Relaxed structures from a DFT study of Si substituting for Hf at the (100) twin boundary in monoclinic HfO2

They can include metastable forms and reference structures, such as a clean host or a free molecule. Learned potentials proposed many of the starting structures, and made any amorphous part.

A periodic cell (Hf95O192Si), relaxed in r2SCAN:
288
Lattice="10.3634 5.2949 0 0 10.5898 0 0 0 30.2967" pbc="T T T"
O 0.011 1.285 0.749
O 5.161 3.931 0.75
O 5.193 6.58 0.749
O 5.161 9.226 0.749
O 10.342 9.227 0.75
O 5.193 11.875 0.75
O 0.011 6.581 0.75
O 10.342 14.522 0.75
O 2.57 3.931 1.29
O 2.6 6.577 1.29
O 7.782 6.577 1.289
O 2.57 9.225 1.29
O 7.752 9.225 1.29
O 2.6 11.872 1.29
O 7.782 11.872 1.29
O 7.751 14.52 1.29
Hf 4.092 2.634 2.143
Hf 1.075 5.282 2.142
Hf 6.257 5.28 2.142
Hf 4.092 7.928 2.143
Hf 9.274 7.929 2.142
Hf 1.075 10.576 2.142
Hf 6.257 10.576 2.142
Hf 9.274 13.224 2.144
O 0.409 1.701 3.204
O 4.754 4.35 3.204
O 0.408 6.996 3.207
O 5.591 6.996 3.204
O 4.756 9.643 3.204
O 9.938 9.644 3.205
O 5.591 12.291 3.204
O 9.937 14.938 3.206
O 3.011 2.589 3.893
O 2.15 5.239 3.894
O 7.333 5.236 3.894
O 3.01 7.883 3.893
O 8.193 7.884 3.892
O 2.152 10.532 3.892
O 7.334 10.532 3.894
O 8.193 13.178 3.895
Hf 1.5 1.694 4.933
Hf 3.656 4.342 4.931
Hf 1.501 6.989 4.936
Hf 6.684 6.987 4.932
Hf 3.658 9.635 4.931
Hf 8.842 9.635 4.932
Hf 6.683 12.283 4.933
Hf 8.84 14.929 4.934
O 0.028 2.978 5.81
O 5.211 2.979 5.805
O 5.126 5.626 5.809
O 10.31 5.624 5.807
O 0.027 8.271 5.817
O 5.211 8.271 5.81
O 5.13 10.919 5.805
O 10.309 10.921 5.816
O 2.539 3.122 6.328
O 2.611 5.766 6.332
O 7.795 5.765 6.33
O 2.542 8.415 6.329
O 7.725 8.412 6.325
O 2.615 11.061 6.325
O 7.796 11.061 6.332
O 7.722 13.707 6.333
Hf 1.062 4.404 7.195
Hf 6.244 4.404 7.19
Hf 4.087 7.046 7.192
Hf 9.27 7.05 7.191
Hf 1.068 9.699 7.192
Hf 6.252 9.691 7.184
Hf 4.085 12.35 7.18
Hf 9.265 12.346 7.197
O 0.415 0.859 8.232
O 4.742 3.503 8.239
O 5.585 6.147 8.246
O 4.753 8.787 8.245
O 9.926 8.793 8.245
O 5.583 11.436 8.235
O 9.925 14.095 8.248
O 0.396 6.15 8.254
O 3.001 1.758 8.917
O 2.143 4.407 8.947
O 7.319 4.392 8.94
O 2.993 7.042 8.935
O 8.185 7.032 8.938
O 2.154 9.694 8.939
O 7.334 9.683 8.931
O 8.184 12.337 8.957
Hf 1.496 0.872 9.968
Hf 3.651 3.499 9.974
Hf 1.483 6.147 9.986
Hf 6.674 6.144 9.984
Hf 3.662 8.789 9.966
Hf 8.844 8.774 9.987
Hf 6.653 11.425 9.958
Hf 8.836 14.104 9.975
O 5.22 12.723 10.848
O 10.325 15.373 10.847
O 0.019 2.12 10.856
O 5.111 4.778 10.881
O 5.168 7.38 10.894
O 5.131 10.047 10.872
O 10.289 10.087 10.876
O 10.361 12.748 10.925
O 2.558 2.272 11.339
O 7.794 4.933 11.355
O 2.587 4.951 11.377
O 2.539 7.582 11.357
O 7.699 7.579 11.364
O 2.615 10.233 11.365
O 7.763 10.204 11.358
O 7.743 12.868 11.392
Hf 9.176 11.46 12.139
Hf 1.153 8.936 12.21
Hf 1.143 3.521 12.338
Hf 6.243 3.564 12.258
Hf 4.057 6.193 12.264
Hf 9.259 6.215 12.258
Hf 6.215 8.817 12.296
Hf 4.113 11.516 12.283
O 4.883 2.577 13.335
O 0.286 5.208 13.338
O 5.48 5.238 13.35
O 4.739 7.849 13.343
O 9.993 7.883 13.325
O 0.29 10.473 13.333
O 5.556 10.533 13.328
O 0.043 7.626 13.504
O 2.357 3.564 13.843
O 8.094 6.272 13.934
O 2.293 8.998 13.937
O 2.947 11.566 13.945
O 8.164 11.604 13.929
O 7.512 14.232 13.909
O 2.538 6.424 14.003
O 7.408 8.918 13.958
Si 0.936 6.365 14.254
Hf 1.521 10.601 15.041
Hf 6.711 10.594 15.047
Hf 3.636 2.708 15.054
Hf 6.691 5.307 15.059
Hf 8.867 7.935 15.067
Hf 3.665 7.987 15.132
Hf 8.822 13.266 15.089
O 0.232 6.583 15.73
O 5.23 6.643 15.836
O 0.022 1.291 15.883
O 5.204 3.991 15.897
O 5.151 9.301 15.901
O 5.252 11.935 15.916
O 10.354 14.52 15.907
O 10.253 9.169 15.981
O 7.76 3.993 16.424
O 7.809 6.639 16.443
O 7.703 9.309 16.447
O 2.555 9.357 16.436
O 2.622 11.924 16.415
O 7.918 11.96 16.425
O 2.665 3.886 16.547
O 2.812 6.839 16.632
Hf 1.125 2.678 17.255
Hf 4.028 5.275 17.253
Hf 9.323 5.284 17.32
Hf 1.156 7.932 17.338
Hf 6.248 7.919 17.313
Hf 9.356 10.488 17.3
Hf 4.118 10.615 17.309
Hf 6.255 13.246 17.329
O 0.43 6.247 18.311
O 5.598 6.212 18.335
O 0.438 0.931 18.351
O 4.812 3.576 18.392
O 4.767 8.884 18.359
O 10.017 8.883 18.434
O 5.624 11.52 18.364
O 9.974 14.175 18.368
O 8.207 5.321 19.04
O 7.358 7.962 19.037
O 8.209 10.587 19.031
O 7.386 13.251 19.043
O 2.173 2.681 19.064
O 3.02 5.331 19.06
O 2.144 8.016 19.099
O 3.044 10.641 19.054
Hf 1.523 0.943 20.082
Hf 3.677 3.577 20.087
Hf 1.52 6.22 20.099
Hf 6.689 6.214 20.069
Hf 3.689 8.884 20.104
Hf 8.855 8.864 20.102
Hf 6.728 11.511 20.09
Hf 8.87 14.167 20.093
O 0.049 4.945 20.969
O 5.23 4.941 20.971
O 5.148 7.586 20.961
O 10.328 7.582 20.978
O 0.051 10.236 20.965
O 5.241 10.233 20.965
O 5.156 12.877 20.964
O 10.332 12.878 20.966
O 2.639 2.152 21.497
O 2.557 4.8 21.492
O 7.742 4.791 21.477
O 2.636 7.437 21.49
O 7.809 7.436 21.479
O 2.567 10.094 21.488
O 7.748 10.089 21.49
O 7.822 12.735 21.488
Hf 1.087 3.509 22.349
Hf 6.267 3.509 22.343
Hf 4.11 6.155 22.349
Hf 9.29 6.156 22.345
Hf 1.088 8.809 22.344
Hf 6.269 8.801 22.348
Hf 4.114 11.457 22.346
Hf 9.296 11.454 22.354
O 0.435 1.753 23.399
O 4.756 4.4 23.396
O 0.44 7.053 23.395
O 5.618 7.051 23.395
O 4.757 9.697 23.391
O 9.938 9.697 23.396
O 5.622 12.345 23.396
O 9.937 14.99 23.392
O 2.159 3.522 24.103
O 3.033 6.17 24.102
O 8.21 6.168 24.097
O 2.161 8.819 24.098
O 7.345 8.815 24.098
O 3.036 11.468 24.1
O 8.214 11.465 24.103
O 7.343 14.111 24.098
Hf 1.517 1.765 25.132
Hf 3.673 4.413 25.133
Hf 1.518 7.062 25.134
Hf 6.699 7.06 25.133
Hf 3.674 9.71 25.13
Hf 8.855 9.708 25.134
Hf 6.699 12.356 25.134
Hf 8.854 15.003 25.13
O 0.043 0.479 26.008
O 5.144 3.126 26.007
O 0.044 5.774 26.008
O 5.225 5.774 26.008
O 5.144 8.421 26.006
O 10.325 8.421 26.008
O 5.226 11.069 26.008
O 10.325 13.716 26.006
O 2.631 2.986 26.531
O 2.555 5.633 26.53
O 7.736 5.633 26.527
O 2.631 8.282 26.529
O 7.812 8.28 26.529
O 2.555 10.927 26.528
O 7.737 10.927 26.529
O 7.813 13.577 26.529
Hf 1.08 4.348 27.387
Hf 6.261 4.348 27.388
Hf 4.103 6.995 27.388
Hf 9.285 6.994 27.389
Hf 1.079 9.643 27.387
Hf 6.261 9.643 27.387
Hf 4.103 12.29 27.388
Hf 9.285 12.29 27.388
O 0.426 2.595 28.442
O 4.753 5.242 28.441
O 9.935 5.242 28.441
O 0.427 7.89 28.44
O 5.608 7.89 28.441
O 4.753 10.537 28.441
O 9.935 10.537 28.441
O 5.609 13.185 28.441
O 3.012 1.709 29.132
O 2.165 4.356 29.133
O 7.347 4.356 29.133
O 3.012 7.004 29.132
O 8.194 7.004 29.132
O 2.165 9.651 29.132
O 7.347 9.651 29.132
O 8.194 12.299 29.132
Hf 1.505 2.636 30.178
Hf 3.669 5.284 30.177
Hf 8.851 5.284 30.177
Hf 1.505 7.931 30.178
Hf 6.687 7.931 30.178
Hf 3.669 10.579 30.177
Hf 8.851 10.579 30.177
Hf 6.687 13.225 30.178

A periodic cell (Hf95O192Si), relaxed in r2SCAN:
288
Lattice="10.3634 5.2949 0 0 10.5898 0 0 0 30.2967" pbc="T T T"
Hf 4.178 2.703 0.153
Hf 1.161 5.354 0.159
Hf 6.345 5.35 0.161
Hf 4.177 7.998 0.162
Hf 9.361 7.997 0.153
Hf 1.162 10.647 0.162
Hf 6.341 10.643 0.155
Hf 9.36 13.295 0.157
O 0.498 1.77 1.214
O 4.837 4.425 1.199
O 0.5 7.071 1.211
O 5.687 7.07 1.205
O 4.837 9.718 1.204
O 10.028 9.713 1.203
O 5.691 12.369 1.193
O 10.031 15.011 1.215
O 3.101 2.665 1.892
O 2.245 5.317 1.895
O 7.435 5.306 1.897
O 3.098 7.962 1.909
O 8.283 7.96 1.887
O 2.249 10.609 1.901
O 7.433 10.603 1.887
O 8.292 13.259 1.901
Hf 1.602 1.768 2.95
Hf 3.753 4.424 2.942
Hf 6.788 7.061 2.945
Hf 8.943 9.707 2.945
Hf 6.783 12.359 2.934
Hf 1.589 7.072 2.957
Hf 3.756 9.713 2.954
Hf 8.95 15.005 2.961
O 0.125 3.045 3.809
O 5.318 3.059 3.781
O 0.052 5.699 3.814
O 5.234 5.703 3.807
O 5.312 8.345 3.797
O 0.131 8.356 3.837
O 5.236 10.998 3.785
O 0.072 0.392 3.862
O 2.637 3.203 4.317
O 7.915 5.844 4.327
O 2.72 5.856 4.325
O 7.834 8.483 4.324
O 2.727 11.14 4.345
O 7.909 11.143 4.312
O 7.827 13.786 4.337
O 2.642 8.505 4.362
Hf 1.176 4.486 5.21
Hf 6.347 4.479 5.191
Hf 4.196 7.131 5.198
Hf 9.396 7.12 5.217
Hf 6.367 9.782 5.184
Hf 4.207 12.436 5.185
Hf 9.367 12.425 5.21
Hf 1.195 9.797 5.272
O 4.824 3.608 6.194
O 0.518 6.243 6.241
O 5.703 6.232 6.241
O 4.85 8.881 6.212
O 5.714 11.532 6.205
O 0.552 0.956 6.295
O 10.052 8.861 6.253
O 10.053 14.179 6.279
O 3.108 1.849 6.905
O 2.273 4.527 6.926
O 7.44 4.463 6.938
O 8.282 7.107 6.937
O 7.505 9.791 6.87
O 3.126 7.158 6.953
O 8.299 12.426 6.956
O 2.281 9.819 7.091
Hf 1.667 1.005 8.047
Hf 3.762 3.563 7.981
Hf 6.777 6.188 7.979
Hf 1.617 6.264 7.969
Hf 3.849 8.911 7.993
Hf 8.919 8.864 7.967
Hf 6.734 11.507 7.993
Hf 8.938 14.142 7.994
O 5.455 9.981 8.667
O 5.37 12.883 8.693
O 0.032 4.859 8.839
O 0.057 2.188 8.873
O 5.213 4.858 8.863
O 5.276 7.439 8.878
O 0.11 7.488 8.89
O 0.12 10.143 8.907
O 2.509 2.513 9.268
O 7.888 4.946 9.383
O 2.672 5.079 9.383
O 7.786 7.608 9.36
O 2.635 7.777 9.383
O 7.9 10.254 9.392
O 7.824 12.907 9.399
O 3.144 10.624 9.585
Hf 6.264 3.528 10.167
Hf 1.107 3.647 10.219
Hf 9.346 6.262 10.235
Hf 6.307 8.88 10.178
Hf 9.327 11.542 10.22
Hf 4.152 6.26 10.252
Hf 1.098 8.886 10.307
Si 4.071 11.427 10.754
O 4.668 2.412 11.12
O 5.425 10.591 11.23
O 5.518 5.186 11.328
O 0.437 5.367 11.32
O 4.86 7.94 11.33
O 9.983 7.997 11.306
O 0.464 10.652 11.335
O 9.984 13.297 11.322
O 8.168 6.261 11.948
O 2.235 3.613 11.971
O 3.004 6.28 11.977
O 2.224 8.917 12.01
O 7.385 8.957 11.952
O 3.053 11.491 12.043
O 8.167 11.557 11.953
O 7.33 14.137 11.971
Hf 1.53 5.324 13.036
Hf 6.7 5.285 12.998
Hf 3.711 7.951 13.031
Hf 8.862 7.969 13.011
Hf 6.705 10.606 13.021
Hf 8.849 13.244 13.029
Hf 3.683 2.689 13.061
Hf 1.492 10.59 13.094
O 0.021 1.375 13.905
O 0.003 4.016 13.899
O 5.169 3.989 13.886
O 5.221 6.64 13.903
O 0.025 6.666 13.905
O 5.19 9.308 13.897
O 5.213 11.955 13.876
O 10.36 14.606 13.904
O 2.628 1.399 14.419
O 2.593 4.024 14.443
O 7.767 4.018 14.42
O 2.631 6.67 14.444
O 7.808 6.668 14.424
O 7.767 9.327 14.416
O 7.795 11.948 14.424
O 2.589 9.322 14.467
Hf 1.091 2.676 15.305
Hf 4.123 5.319 15.305
Hf 9.287 5.322 15.304
Hf 1.102 7.958 15.311
Hf 6.292 7.952 15.298
Hf 4.127 10.602 15.301
Hf 9.304 10.609 15.298
Hf 6.284 13.25 15.303
O 0.446 0.95 16.348
O 5.627 11.543 16.348
O 4.788 3.601 16.351
O 0.445 6.243 16.359
O 5.625 6.249 16.361
O 4.791 8.897 16.352
O 9.961 8.897 16.355
O 9.96 14.19 16.353
O 2.188 2.718 17.04
O 3.048 5.364 17.045
O 8.222 5.361 17.043
O 2.188 8.011 17.049
O 7.377 8.008 17.037
O 3.049 10.66 17.04
O 8.222 10.654 17.039
O 7.375 13.303 17.035
Hf 1.543 0.966 18.09
Hf 3.699 3.612 18.095
Hf 1.544 6.26 18.098
Hf 6.722 6.263 18.098
Hf 3.702 8.908 18.095
Hf 8.879 8.909 18.098
Hf 6.726 11.556 18.093
Hf 8.882 14.201 18.096
O 0.071 4.975 18.958
O 5.253 4.975 18.958
O 5.178 7.626 18.961
O 10.359 7.624 18.959
O 0.072 10.27 18.954
O 5.255 10.272 18.955
O 5.178 12.921 18.958
O 10.36 12.92 18.962
O 2.667 2.188 19.474
O 2.587 4.837 19.48
O 7.769 4.839 19.48
O 2.668 7.483 19.48
O 7.848 7.485 19.477
O 2.587 10.133 19.477
O 7.768 10.135 19.48
O 7.848 12.778 19.473
Hf 1.117 3.55 20.354
Hf 6.299 3.552 20.354
Hf 4.144 6.2 20.353
Hf 9.326 6.2 20.351
Hf 1.119 8.847 20.354
Hf 6.299 8.848 20.356
Hf 4.144 11.496 20.35
Hf 9.326 11.495 20.353
O 0.477 1.799 21.39
O 4.792 4.448 21.39
O 0.477 7.094 21.391
O 5.659 7.094 21.39
O 4.791 9.743 21.389
O 9.973 9.743 21.39
O 5.659 12.389 21.389
O 9.974 15.038 21.389
O 2.206 3.568 22.091
O 3.068 6.214 22.094
O 8.249 6.214 22.092
O 2.207 8.864 22.092
O 7.388 8.864 22.093
O 3.067 11.509 22.092
O 8.249 11.509 22.093
O 7.389 14.158 22.091
Hf 1.563 1.817 23.139
Hf 3.719 4.463 23.142
Hf 1.563 7.112 23.139
Hf 6.745 7.112 23.139
Hf 3.719 9.758 23.142
Hf 8.901 9.758 23.142
Hf 6.744 12.407 23.139
Hf 8.901 15.053 23.141
O 0.091 0.531 24.001
O 0.016 3.18 24.005
O 5.198 3.181 24.005
O 0.091 5.826 24.001
O 5.273 5.826 24.001
O 0.016 8.476 24.005
O 5.198 8.475 24.005
O 5.273 11.121 24.001
O 2.687 3.038 24.521
O 2.606 5.688 24.525
O 7.788 5.688 24.525
O 2.687 8.334 24.522
O 7.869 8.333 24.521
O 2.606 10.983 24.525
O 7.788 10.983 24.525
O 7.869 13.628 24.521
Hf 1.138 4.402 25.4
Hf 6.319 4.402 25.4
Hf 4.163 7.051 25.397
Hf 9.345 7.051 25.397
Hf 1.137 9.697 25.4
Hf 6.319 9.697 25.4
Hf 4.164 12.345 25.397
Hf 9.345 12.346 25.397
O 0.492 2.653 26.441
O 4.817 5.303 26.441
O 9.999 5.303 26.441
O 0.491 7.949 26.443
O 5.674 7.947 26.441
O 4.815 10.596 26.44
O 9.999 10.598 26.44
O 5.675 13.242 26.441
O 3.074 1.765 27.129
O 2.241 4.414 27.128
O 7.422 4.413 27.129
O 3.074 7.06 27.13
O 8.256 7.06 27.129
O 2.239 9.709 27.129
O 7.42 9.709 27.128
O 8.256 12.355 27.128
Hf 1.579 2.702 28.188
Hf 3.744 5.348 28.192
Hf 8.924 5.347 28.191
Hf 1.579 7.996 28.19
Hf 6.759 7.994 28.189
Hf 3.742 10.641 28.192
Hf 8.924 10.642 28.191
Hf 6.76 13.289 28.189
O 0.09 1.349 29.05
O 0.058 3.999 29.044
O 5.241 3.996 29.044
O 0.088 6.645 29.049
O 5.27 6.642 29.048
O 5.238 9.289 29.047
O 5.269 11.935 29.041
O 0.058 9.295 29.051
O 2.65 4 29.584
O 7.864 6.647 29.584
O 2.682 6.65 29.588
O 2.649 9.294 29.588
O 7.832 9.292 29.582
O 2.681 11.943 29.586
O 7.864 11.943 29.585
O 7.833 14.588 29.586

A periodic cell (Hf95O192Si), relaxed in r2SCAN:
288
Lattice="10.3634 5.2949 0 0 10.5898 0 0 0 30.2967" pbc="T T T"
Hf 4.172 2.694 0.151
Hf 1.154 5.345 0.155
Hf 6.337 5.342 0.157
Hf 4.17 7.99 0.161
Hf 9.355 7.99 0.152
Hf 1.154 10.638 0.161
Hf 6.335 10.635 0.156
Hf 9.354 13.287 0.156
O 0.491 1.761 1.21
O 4.829 4.415 1.195
O 0.492 7.061 1.207
O 5.681 7.061 1.2
O 4.829 9.71 1.201
O 10.02 9.705 1.201
O 5.683 12.359 1.193
O 10.021 15.001 1.212
O 3.091 2.652 1.887
O 2.236 5.304 1.89
O 7.426 5.296 1.891
O 3.09 7.948 1.903
O 8.277 7.95 1.886
O 2.241 10.596 1.896
O 7.426 10.593 1.887
O 8.28 13.247 1.896
Hf 1.592 1.754 2.949
Hf 3.741 4.406 2.937
Hf 6.781 7.052 2.94
Hf 8.937 9.699 2.945
Hf 6.773 12.348 2.937
Hf 1.578 7.055 2.953
Hf 3.748 9.7 2.952
Hf 8.934 14.992 2.958
O 0.055 0.382 3.845
O 0.115 3.034 3.808
O 5.304 3.047 3.779
O 0.042 5.686 3.815
O 5.222 5.689 3.796
O 0.116 8.339 3.832
O 5.305 8.334 3.786
O 5.227 10.987 3.79
O 2.626 3.184 4.314
O 2.708 5.834 4.319
O 7.9 5.832 4.322
O 2.629 8.485 4.348
O 7.824 8.475 4.322
O 2.714 11.122 4.337
O 7.897 11.13 4.316
O 7.812 13.772 4.334
Hf 1.169 4.467 5.213
Hf 6.325 4.463 5.191
Hf 4.191 7.107 5.175
Hf 9.375 7.112 5.208
Hf 1.174 9.773 5.247
Hf 6.362 9.776 5.191
Hf 4.196 12.42 5.188
Hf 9.352 12.409 5.22
O 4.808 3.591 6.198
O 0.503 6.219 6.246
O 5.692 6.22 6.231
O 4.839 8.86 6.195
O 5.698 11.517 6.217
O 0.53 0.941 6.277
O 10.033 8.852 6.251
O 10.032 14.161 6.27
O 3.111 1.81 6.909
O 2.262 4.486 6.932
O 7.418 4.456 6.932
O 3.115 7.12 6.926
O 8.269 7.105 6.932
O 7.468 9.772 6.895
O 2.26 9.788 7.039
O 8.267 12.411 6.959
Hf 3.819 8.863 7.944
Hf 1.638 0.982 8.013
Hf 3.776 3.516 8.022
Hf 1.621 6.211 7.963
Hf 6.77 6.185 7.977
Hf 8.905 8.859 7.966
Hf 6.69 11.518 8.026
Hf 8.903 14.135 7.983
O 5.372 9.992 8.7
O 5.393 12.928 8.715
O 0.038 2.159 8.868
O 0.023 4.842 8.852
O 5.206 4.875 8.884
O 5.266 7.442 8.864
O 0.11 7.476 8.881
O 0.106 10.105 8.893
O 2.496 2.451 9.254
O 7.917 4.99 9.35
O 2.677 5.034 9.391
O 7.779 7.623 9.361
O 2.631 7.694 9.355
O 7.868 10.273 9.402
O 7.853 12.926 9.416
O 2.874 10.349 9.533
Hf 1.133 3.632 10.216
Hf 6.285 3.567 10.222
Hf 4.167 6.26 10.244
Hf 9.357 6.255 10.249
Hf 1.108 8.871 10.203
Hf 6.303 8.878 10.161
Hf 9.331 11.545 10.225
Si 3.585 10.545 11.014
O 0.378 5.316 11.347
O 5.594 5.321 11.34
O 4.926 7.894 11.341
O 10.047 7.97 11.327
O 5.183 10.477 11.299
O 4.996 2.733 11.427
O 0.45 10.572 11.354
O 10.15 13.236 11.382
O 2.699 9.285 11.77
O 2.302 3.729 11.937
O 2.901 6.444 11.933
O 8.177 6.364 11.946
O 7.404 9.043 11.928
O 8.104 11.648 11.925
O 2.913 11.703 11.919
O 7.545 14.318 11.934
Hf 3.795 2.749 12.943
Hf 1.538 5.339 13.028
Hf 6.756 5.325 13.004
Hf 8.867 8.025 12.994
Hf 6.69 10.65 13.026
Hf 8.881 13.274 13.027
Hf 3.787 7.924 13.07
Hf 1.457 10.69 13.14
O 0.028 1.412 13.906
O 0.02 4.042 13.905
O 5.236 4.052 13.937
O 0.039 6.687 13.929
O 5.237 6.686 13.918
O 0.035 9.345 13.906
O 5.214 9.335 13.92
O 5.204 11.968 13.906
O 2.627 1.382 14.415
O 7.808 4.03 14.444
O 2.615 4.055 14.436
O 2.662 6.682 14.45
O 7.829 6.705 14.429
O 2.584 9.306 14.352
O 7.771 9.37 14.405
O 7.801 11.973 14.413
Hf 1.137 2.71 15.298
Hf 4.139 5.323 15.323
Hf 9.293 5.346 15.325
Hf 1.114 7.968 15.319
Hf 6.313 7.985 15.319
Hf 4.129 10.631 15.303
Hf 9.317 10.629 15.302
Hf 6.296 13.277 15.309
O 0.464 0.971 16.343
O 4.783 8.906 16.349
O 4.8 3.611 16.375
O 0.458 6.26 16.369
O 5.649 6.268 16.365
O 9.979 8.915 16.353
O 5.629 11.555 16.355
O 9.976 14.208 16.356
O 2.203 2.734 17.045
O 2.203 8.022 17.046
O 7.386 8.032 17.05
O 3.041 10.662 17.031
O 8.234 10.672 17.041
O 7.385 13.318 17.043
O 3.061 5.376 17.061
O 8.237 5.382 17.056
Hf 1.547 0.981 18.09
Hf 3.71 3.624 18.109
Hf 1.554 6.272 18.106
Hf 6.728 6.277 18.11
Hf 3.71 8.92 18.1
Hf 8.898 8.926 18.1
Hf 6.733 11.568 18.096
Hf 8.893 14.212 18.103
O 0.005 2.341 18.96
O 0.081 4.988 18.962
O 5.263 4.988 18.966
O 0.005 7.638 18.964
O 5.187 7.638 18.962
O 0.079 10.283 18.957
O 5.26 10.282 18.955
O 5.187 12.93 18.966
O 2.674 2.198 19.479
O 2.593 4.849 19.493
O 7.776 4.847 19.485
O 2.677 7.497 19.482
O 7.859 7.498 19.482
O 2.593 10.145 19.477
O 7.775 10.146 19.481
O 7.857 12.789 19.479
Hf 1.124 3.56 20.36
Hf 6.306 3.56 20.361
Hf 4.15 6.21 20.36
Hf 9.332 6.21 20.355
Hf 1.126 8.858 20.358
Hf 6.308 8.858 20.358
Hf 4.15 11.504 20.355
Hf 9.332 11.505 20.358
O 0.484 1.805 21.391
O 4.795 4.454 21.393
O 0.486 7.101 21.391
O 5.668 7.101 21.39
O 4.794 9.749 21.388
O 9.976 9.749 21.391
O 5.666 12.394 21.392
O 9.977 15.044 21.389
O 2.21 3.575 22.097
O 3.074 6.222 22.099
O 8.255 6.221 22.095
O 2.21 8.871 22.095
O 7.391 8.871 22.096
O 3.073 11.516 22.095
O 8.255 11.517 22.096
O 7.393 14.164 22.096
Hf 1.566 1.82 23.143
Hf 3.722 4.467 23.146
Hf 1.565 7.116 23.143
Hf 6.748 7.116 23.142
Hf 3.723 9.762 23.144
Hf 8.904 9.762 23.145
Hf 6.747 12.41 23.144
Hf 8.905 15.057 23.144
O 0.093 0.534 24.002
O 0.018 3.183 24.004
O 5.2 3.183 24.005
O 0.093 5.829 24.002
O 5.276 5.829 24.002
O 0.018 8.478 24.004
O 5.2 8.477 24.004
O 5.275 11.123 24.002
O 2.689 3.04 24.524
O 2.606 5.69 24.527
O 7.789 5.69 24.525
O 2.689 8.336 24.523
O 7.871 8.336 24.523
O 2.607 10.984 24.525
O 7.788 10.985 24.526
O 7.871 13.631 24.523
Hf 1.138 4.403 25.401
Hf 6.32 4.403 25.401
Hf 4.163 7.051 25.399
Hf 9.345 7.051 25.399
Hf 1.138 9.698 25.401
Hf 6.319 9.697 25.401
Hf 4.163 12.346 25.399
Hf 9.345 12.347 25.399
O 0.492 2.651 26.439
O 4.813 5.299 26.439
O 9.996 5.3 26.439
O 0.492 7.947 26.44
O 5.675 7.945 26.439
O 4.812 10.593 26.438
O 9.995 10.595 26.439
O 5.675 13.239 26.439
O 3.073 1.763 27.129
O 2.237 4.412 27.128
O 7.419 4.411 27.129
O 3.073 7.059 27.129
O 8.255 7.058 27.129
O 2.236 9.707 27.129
O 7.417 9.707 27.129
O 8.255 12.353 27.129
Hf 1.575 2.695 28.188
Hf 3.74 5.342 28.191
Hf 8.921 5.342 28.191
Hf 1.575 7.991 28.19
Hf 6.755 7.989 28.19
Hf 3.739 10.635 28.192
Hf 8.92 10.637 28.191
Hf 6.757 13.284 28.189
O 0.085 1.343 29.046
O 0.053 3.992 29.041
O 5.236 3.99 29.04
O 0.084 6.64 29.045
O 5.265 6.637 29.044
O 0.053 9.288 29.048
O 5.234 9.284 29.044
O 5.266 11.93 29.04
O 2.645 3.992 29.581
O 2.676 6.641 29.585
O 7.858 6.639 29.582
O 2.644 9.286 29.585
O 7.827 9.285 29.581
O 2.676 11.934 29.584
O 7.858 11.935 29.584
O 7.827 14.581 29.583
